TaCo3 (R-3m) by DFT (r2SCAN) → bare plasma frequency ω_pl 2.79 eV, rms electron group velocity at E_F 2.15 ×10⁵ m/s, interconnect figure of merit ρλ 18.1 ×10⁻¹⁶ Ω m², ħω_p,min 2.55 eV, Drude plasma energy (maximum over directions) 2.90 eV, figure of merit ρλ along the optimal transport axis 17.4 ×10⁻¹⁶ Ω m²
MgPd₆In (P-6m2) by DFT (r2SCAN) → bare plasma frequency ω_pl 4.06 eV, rms electron group velocity at E_F 3.24 ×10⁵ m/s, interconnect figure of merit ρλ 11.7 ×10⁻¹⁶ Ω m², ħω_p,min 4.06 eV, Drude plasma energy (maximum over directions) 4.07 eV, figure of merit ρλ along the optimal transport axis 10.9 ×10⁻¹⁶ Ω m²
NbPdZn (Cmcm) by DFT (r2SCAN) → bare plasma frequency ω_pl 5.42 eV, rms electron group velocity at E_F 6.13 ×10⁵ m/s, interconnect figure of merit ρλ 11.9 ×10⁻¹⁶ Ω m², ħω_p,min 4.30 eV, Drude plasma energy (maximum over directions) 5.96 eV, figure of merit ρλ along the optimal transport axis 10.2 ×10⁻¹⁶ Ω m²
ScRh₃P₂ (C2/m) by DFT (r2SCAN) → bare plasma frequency ω_pl 2.22 eV, rms electron group velocity at E_F 3.20 ×10⁵ m/s, interconnect figure of merit ρλ 34.3 ×10⁻¹⁶ Ω m², ħω_p,min 1.11 eV, Drude plasma energy (maximum over directions) 2.61 eV, figure of merit ρλ along the optimal transport axis 25.1 ×10⁻¹⁶ Ω m²
La2Rh2Sn (P4/mbm) by DFT (r2SCAN) → bare plasma frequency ω_pl 3.46 eV, rms electron group velocity at E_F 4.35 ×10⁵ m/s, interconnect figure of merit ρλ 18.7 ×10⁻¹⁶ Ω m², ħω_p,min 3.31 eV, Drude plasma energy (maximum over directions) 3.75 eV, figure of merit ρλ along the optimal transport axis 15.7 ×10⁻¹⁶ Ω m²
Rh₂Pd (P-3m1) by DFT (r2SCAN) → bare plasma frequency ω_pl 7.59 eV, rms electron group velocity at E_F 4.37 ×10⁵ m/s, interconnect figure of merit ρλ 4.33 ×10⁻¹⁶ Ω m², ħω_p,min 6.87 eV, Drude plasma energy (maximum over directions) 7.92 eV, figure of merit ρλ along the optimal transport axis 4.06 ×10⁻¹⁶ Ω m²
BaZn₂Si₂ (I4/mmm) by DFT (r2SCAN) → bare plasma frequency ω_pl 3.70 eV, rms electron group velocity at E_F 8.26 ×10⁵ m/s, interconnect figure of merit ρλ 30.9 ×10⁻¹⁶ Ω m², ħω_p,min 3.12 eV, Drude plasma energy (maximum over directions) 3.97 eV, figure of merit ρλ along the optimal transport axis 28.2 ×10⁻¹⁶ Ω m²
Ti₃In₂Al (P4/mmm) by DFT (r2SCAN) → bare plasma frequency ω_pl 3.26 eV, rms electron group velocity at E_F 3.68 ×10⁵ m/s, interconnect figure of merit ρλ 18.2 ×10⁻¹⁶ Ω m², ħω_p,min 1.29 eV, Drude plasma energy (maximum over directions) 3.89 eV, figure of merit ρλ along the optimal transport axis 12.9 ×10⁻¹⁶ Ω m²